Calculated properties

According to one-shot HSE06 on r2SCAN+rVV10 orbitals and geometries, a free-standing (001) film of 6 cation layers cut from polar orthorhombic (Pca21) ZrO2 (polar axis c, 1×2 cell, with 2 × (OH⁻ added on the positive face and H⁺ added on the negative face), doped with 1 Ce for Zr per 53 Å² cell, dopants in the outermost cation layer at the polarization's positive face) (remark: the same calculation in r2SCAN+rVV10 missed its lab check) has a segregation energy from the film's middle (negative if favorable) of -0.445 eV per Ce.